With r2SCAN, we obtain for trigonal GaMn3Cr2 (space group #164) a magnetic moment per atom of 0.78 Bohr magnetons per atom.